DFT results

- aqueous-phase reaction between H₃PO₄ and SiH₂(SiH₃)₂ forming P(O)(OH)₂(OSiH₂SiH₃) and SiH₄, 1 M undissociated species in pure water, implicit solvent only: ωB97M-V/C-PCM//B3LYP-D4 (remark: checked against only a few measurements) ΔrG(25 °C) -72.8 kJ/mol
- one Na atom on defect-free freestanding single-layer 1T-HfSe₂: r²SCAN+rVV10 (remark: this method missed its lab check; may not be converged) saddle-point energy for passing through, measured from the free-atom limit 2.31 eV, formation energy of the pass-through transition state, referenced to bulk Na 3.44 eV
- gaseous SbBr2⁺, singlet, cation of: antimony dibromide: ωB97X-D3(BJ) ZPVE 0.046 eV
- GaF₃(011̄2) slab at its fivefold-coordinated site, reaction GaCl3* → Ga vacancy + GaCl3(g) at a top Ga atom (originally bonded to 5 F), 2.01 nm² slab cell: rev-vdW-DF2//r²SCAN+rVV10 (remark: not checked against measurements; a state may be metastable) etch product desorption energy 2.06 eV